Simulation summary

ScBr3 adsorbed on Al/Sc-terminated Al3Sc(111) / rev-vdW-DF2 / d(Sc_ads–Al_surf), shortest 2.86 Å / d(Br_ads–Sc_surf), shortest 2.75 Å / d_Sc–Br of the adsorbed species 2.63 Å